First-principles data

Q: What does r²SCAN give for AlNb2Sb3 (space group P-4m2, no. 115)?
A: The resistivity at 300 K of a square wire 8 nm wide in r2SCAN is 98.9 μΩ cm.

Task: estimate the r²SCAN result for Cu2LiSi (space group Fm-3m, no. 225).
Answer: resistivity at 300 K of a square wire 8 nm wide in r2SCAN 16.0 μΩ cm